r²SCAN + spin-orbit coupling predicts that AgPbICl2 (space group P21/m, #11) has a r2SCAN gap with the coupling of 1.85 eV. r2SCAN predicts that MgPdZn6 (space group C2/m) has a reflectance (450 nm) of 73 %, a reflectance (550 nm) of 72 %, a reflectance (633 nm) of 70 % and a reflectance (650 nm) of 70 %. r2SCAN gives RbF·H2O (space group Pnma) a hole mass (along b) of 10 m_e, a hole mass (along c) of 28 m_e and a hole mass (along a) of 28 m_e. When Cs3MnCl5 (I4/mcm) is measured, the density is 3.3 g/cm³ (Cs3CoCl5 type, X-ray density). r²SCAN+U+rVV10 predicts that Cs3MnCl5 (space group I4/mcm) has an energy above hull of 18 meV/atom and a density of 3.44 g/cm³. r²SCAN+U+rVV10 predicts that mohrite ((NH4)2Fe(SO4)2·6H2O) has an electron density of states mass of 0.86 m_e, an effective density of conduction states at 300 K of 2e+19 per cm³, a distance to the next conduction band of its spin of 0.05 eV, a distance to the conduction bottom of the other spin of 0.03 eV, a hole density of states mass of 23 m_e and an effective density of valence states at 300 K of 2.8e+21 per cm³. r²SCAN+rVV10 gives EuGeBr4 (space group C2) a quadrupole coupling size (Ge) of 14.6 MHz and a highest NQR line (Ge) of 2.23 MHz. r2SCAN predicts that magnesium cobalt silicide (Mg2CoSi2) (space group C2/m, #12) has an absorption of a small sphere in water (400 to 700 nm) of 13 μm²/μm³ and an absorption of a small sphere in water (700 to 1350 nm) of 6.6 μm²/μm³. r²SCAN+rVV10 predicts that C4H6CuN6Na2O4 (space group P2/c, #13) has a mean Bader basin volume (Na) of 8.6 Å³, a mean Bader basin volume (Cu) of 11.6 Å³, a mean Bader basin volume (C) of 7.3 Å³, a mean Bader basin volume (O) of 15.5 Å³, a mean Bader basin volume (N) of 14.4 Å³ and a mean Bader basin volume (H) of 6.3 Å³.